Calculated properties

GaN (gallium(III) nitride), O_N-Fe_Ga, charge 0, spin 2, about Cs symmetry, nucleus: Ga with 4 N at 1.91 to 1.96 Å, 3.2 Å from the atom with the most spin, mean of 2 alike
functional: DD-PBE0 on HSE06 geometries
⁶⁹Ga nuclear quadrupole coupling eQV_zz/h: -9.36 MHz
spin-up minus spin-down electron count in the atom's Voronoi cell: 0.008 electrons